Calculated properties

Compound, Symmetry, Method, Surface formation energy [J m-2]
Gd2Ru3Al(10-10) surface, "P63/mmc, #194", r2SCAN meta-GGA, 1.75
Pd3Te(110) surface, "I-4, #82", r2SCAN+rVV10, 0.92